1. BaPt2GeBi (P21/m), (010) surface, 9.3 Å film: r2SCAN+SOC (remark: doubtful: it includes the strain energy of another functional's geometry) surface energy γ 0.63 J/m2
2. B4PAs2Sb (R3m), (11-20) surface, 5.1 Å film: PET-MAD-S 1.6 (machine-learned potential) surface energy γ 1.44 J/m2